Compound	Space group	Method	Remark	Result
monoclinic Cs$_{5}$GdS$_{4}$	C2/c, #15	PBE	-	net magnetic moment 0.7 μB per atom
tetragonal MgAlCrO$_{4}$	P$\bar{4}$m2, #115	r2SCAN+U	-	formation energy -3.0 eV per atom
rhombohedral Mg$_{2}$MnMoO$_{6}$	R3, #146	r2SCAN+U+rVV10	-	density 4.62 g/cm³; energy above competing phases 42 meV/atom
monoclinic Ni$_{3}$Fe$_{9}$O$_{16}$	P2, #3	r2SCAN+U	-	volume 11 Å³ per atom
Ba5SiO4Cl6	C2/c	r2SCAN+rVV10	-	density 4.22 g/cm³; energy above competing phases -1 meV/atom; cohesive energy 5.36 eV/atom
Be2AlCl3F4	Fmmm	r2SCAN	-	density 2.28 g/cm³; energy above competing phases 18 meV/atom; cohesive energy 4.66 eV/atom
Sr2ScOsO6	I4/m	r2SCAN	-	formation energy -2.8 eV per atom
rhombohedral Zr$_{2}$Mo$_{3}$Co	R$\bar{3}$m, #166	r2SCAN	-	net magnetic moment 0.0 μB per atom
orthorhombic YBS$_{3}$	Pna2$_{1}$, #33	PBEsol, quasi-harmonic to first order	-	mean linear thermal expansion at 300 K by PBEsol 10.1 10⁻⁶/K; mean linear thermal expansion from 300 to 1000 K by PBEsol 10.9 10⁻⁶/K; mean Grüneisen parameter at 300 K by PBEsol 0.99; thermal pressure coefficient at 300 K by PBEsol 1.82 MPa/K
K2Ba2V3F12	P3	r2SCAN+rVV10	the magnetic order is undecided	net magnetic moment 0.2 μB per atom
Cs3GdI2Cl4	C2/c	PBE	-	largest atomic moment 6.88 μB; magnetisation 0.16 T; lead of parallel spins over the best other order 0.0 meV per magnetic atom
orthorhombic Mg$_{3}$CdS$_{4}$	Pmn2$_{1}$, #31	HSEsol	-	net magnetic moment 0.0 μB per atom